DFT results

LDA gives ZrMoCN (space group R3m) a density of states within about 0.2 eV of the Fermi energy of 0.387 states/eV per atom and a Fermi-surface average of vF of 4.854 10⁵ m/s.
WC predicts that TaMoRhCo (space group Pmmm) (pressurized to 7.5 GPa) has a density of states within about 0.2 eV of the Fermi energy of 0.860 states/eV per atom and a Fermi-surface average of vF of 4.831 10⁵ m/s.
PBEsol gives TiTaRu2 (space group P4/mmm) a density of states within about 0.2 eV of the Fermi energy of 0.773 states/eV per atom, a Fermi-surface average of vF of 3.463 10⁵ m/s, an unscreened plasma energy averaged over polarisation directions of 4.802 eV, a basal-plane Drude plasma energy ħω_p of 4.718 eV, a c-axis unscreened plasma energy of 4.966 eV and a directionally averaged resistivity–mean free path product of 9.395 10⁻¹⁶ Ω m².
PBEsol gives Fe2Co3Pt3 (space group P4mm) a net magnetic moment μ of 1.45 μ_B/atom.
TPSS gives PbGeSi4N8 (space group R3m) a cell volume per atom of 9.8 Å³/atom.
Stillinger-Weber (force field) gives Cd2Hg2S3Se (space group P3m1) an elastic stiffness constant C44 of 26.40 GPa, a Poisson's ratio νH in the Hill approximation of 0.288, an isotropic aggregate VP of 3.933 km/s, a transverse wave speed cT in a polycrystalline solid of 2.146 km/s and a θD^el of 241.5 K.
WC predicts that TiGeO4 (space group F-43m) (pressurized to 4.5 GPa) has a theoretical min. direct gap of 4.826 eV.
PET-OMAD-S (machine-learned potential) predicts that Ba2HfTiO6 (space group P4/mmm) (remark: doubtful: the cells may differ in a second way, such as a distortion that only some of them made, so their differences needn't come from the stated change) has an energy relative to the Pmm2 ordering of 3.329 meV/atom.
PBE predicts that a 2D sheet of La2SSe2 has an E_form of -1.94 eV/atom.
SCAN predicts that HfMnPb2Si2 (space group C2/m) (with the lattice vectors of NbMnPb2Si2) has a net magnetic moment μ of 0.59 μ_B/atom.
PBE gives GeSi5 (space group P3m1) a G_VRH of 60.69 GPa, a Young's modulus (Voigt–Reuss–Hill average) of 146.8 GPa, an elastic stiffness constant C11 of 172.5 GPa, an elastic stiffness constant C12 of 44.57 GPa and an elastic stiffness constant C13 of 35.36 GPa.
HSE06@PBE gives Rb2Au2I3Cl3 (space group Fmm2) (with the lattice vectors of Cs2Au2I3Cl3) a theoretical min. direct gap of 1.017 eV.